1. amorphous SiO2 surface with 4.1 OH groups per nm², band of the symmetric C-H stretch of CH2 bonded to C and N (the lower in wavenumber of 2 such; one mode per cell) at the reacting site before the step (O)2Hf(NEtMe)2* + H2O → (O)2Hf(NEtMe)(OH)* + HNEtMe (earlier: Hf(NEtMe)4 binds at O-H and loses NEtMe as HNEtMe, then the grafted group loses NEtMe as HNEtMe to another O-H), computational cell 1.5 nm² in area: DFT-PBEsol (remark: not checked against measurements; one small patch, and a learned potential made the glass) infrared intensity (per cell, field normal to the surface) 38 km/mol